Ti₈Hg (space group I4/mmm, No. 139)
functional: PET-MAD-S 1.6 (machine-learned potential)
energy of formation: -0.05 eV/atom

Tl2GeSeTe (space group P21/m)
functional: LAK
remark: doubtful: it includes the strain energy of another functional's geometry
energy of formation: -0.28 eV/atom

NbPt₃ (space group I4/mmm, No. 139)
functional: hybrid DFT (HSE06)
remark: doubtful: it includes the strain energy of another functional's geometry
energy of formation: -0.81 eV/atom

ZnSc₄As₄S (space group R3m, No. 160)
functional: r2SCAN+rVV10
energy of formation: -1.03 eV/atom

ScGa₂N₃ (space group Immm, No. 71)
functional: DFT (LDA)
remark: doubtful: it includes the strain energy of another functional's geometry
energy of formation: -1.18 eV/atom

TaV₂C (space group Cmcm, No. 63)
functional: AM05
remark: doubtful: it includes the strain energy of another functional's geometry
energy of formation: -0.42 eV/atom

LaYAuZn (space group F4̄3m, No. 216)
functional: PET-OMat-S (machine-learned potential)
energy of formation: -0.57 eV/atom

Ni₆SnSb (space group P6̄m2, No. 187)
functional: r2SCAN+rVV10
remark: doubtful: it includes the strain energy of another functional's geometry
energy of formation: -0.15 eV/atom

Mg₂B₃ (space group C2/m, No. 12)
functional: MS1
energy of formation: 0.53 eV/atom

CsNbO3 (space group R3m)
functional: r2SCAN+D3(BJ)
energy of formation: -2.59 eV/atom

MgTiRhGa (space group F-43m)
functional: DFT (LDA)
energy of formation: -0.56 eV/atom

GeCdSn₂SbAs₃ (space group Cm, No. 8)
functional: PET-OMat-S (machine-learned potential)
energy of formation: 0.02 eV/atom

VAuGa₂ (space group P4/mmm, No. 123)
functional: DFT (r2SCAN)
energy of formation: -0.12 eV/atom

CoPSe (space group Pmn2₁, No. 31)
functional: DFT-PBEsol
energy of formation: -0.55 eV/atom

Mg₆TeS₅ (space group Cm, No. 8)
functional: DFT (LDA)
remark: doubtful: it includes the strain energy of another functional's geometry
energy of formation: -1.27 eV/atom

Hf₂N₂S (space group P6₃/mmc, No. 194)
functional: DFT (r2SCAN)
energy of formation: -2.00 eV/atom

ScTiAg8 (space group P4/m)
functional: MACE-MPA-0 (machine-learned potential)
energy of formation: -0.06 eV/atom

Ba2RuZnN (space group P4/mmm)
functional: DFT (r2SCAN)
energy of formation: -0.33 eV/atom

ZrAuPdAl (space group F4̄3m, No. 216)
functional: DFT-PBEsol
energy of formation: -0.71 eV/atom

VNbCSn (space group P-6m2)
functional: MS-B86bl
energy of formation: -0.44 eV/atom

ZnAl2Se4 (space group P-42m)
functional: r2SCAN+D3(BJ)
remark: doubtful: it includes the strain energy of another functional's geometry
energy of formation: -0.97 eV/atom

RuPt₂ (space group P3̄m1, No. 164)
functional: RPA@r2SCAN
energy of formation: 0.03 eV/atom

Mo₃Ag (space group Cmmm, No. 65)
functional: DFT (LDA)
energy of formation: 0.22 eV/atom

Hf₂SSeTe₂ (space group Imm2, No. 44)
functional: DFT-PBEsol
energy of formation: -0.93 eV/atom

MgHfPt₄Zn₂ (space group P4/mmm, No. 123)
functional: hybrid DFT (HSE06)
remark: doubtful: it includes the strain energy of another functional's geometry
energy of formation: -0.94 eV/atom

MgZr₂Ta (space group Cmmm, No. 65)
functional: BEEF-vdW
energy of formation: 0.07 eV/atom

MgZn₄STe₄ (space group I4̄, No. 82)
functional: DFT-PBEsol
energy of formation: -0.54 eV/atom

BeCd₅Se₂Te₄ (space group P3m1, No. 156)
functional: PET-OMat-S (machine-learned potential)
energy of formation: -0.45 eV/atom

In₆P₅N (space group C222, No. 21)
functional: vdW-DF2
remark: doubtful: it includes the strain energy of another functional's geometry
energy of formation: -0.07 eV/atom

TaRh₅ (space group Cmmm, No. 65)
functional: DFT-PBEsol
energy of formation: -0.39 eV/atom

Ti₅Ir₄Al (space group P4/mmm, No. 123)
functional: vdW-DF
remark: doubtful: it includes the strain energy of another functional's geometry
energy of formation: -0.75 eV/atom

ZrTi₃Zn₂N₂ (space group Pm, No. 6)
functional: DFT (r2SCAN)
energy of formation: -1.11 eV/atom